Formula & Symmetry & Case & Method & ΔM$_{tot}$ per vacancy [Bohr magnetons] \\
\hline
rock-salt NiO & - & neutral Va$_{O}$ & r²SCAN+U & 0.00 \\
magnesioferrite (Fe$_2$MgO$_4$) & - & neutral Va$_{O}$ & r²SCAN+U & 2 \\
Bi$_2$SbSe$_3$ & #164 & neutral Va$_{Bi}$ & r²SCAN+rVV10 & 0.00 \\
Bi$_2$AlIn & #122 & neutral Va$_{Bi}$ & r²SCAN+rVV10 & 0.00 \\
Ti5N2 & C2/c & neutral N vacancy & DFT-r2SCAN & 0.00 \\
InRhMg$_3$ & #63 & neutral Va$_{Mg}$ & DFT-r2SCAN & 0.00 \\